DFT results

An Y-for-Zr substitution neighboring a Nb-for-Zr substitution in monoclinic ZrO<sub>2</sub> [No. 14] (charge -1, spin 1/2, about C1 symmetry, nucleus: Nb with 7 O at 2.01 to 2.28 Å, part of the defect and with the most spin) was studied in HSE06 (remark: not checked against measurements; the sign means little, as η is near 1), where its quadrupole coupling eQVzz/h of ⁹³Nb equals -113 MHz and its field-gradient asymmetry η equals 0.99.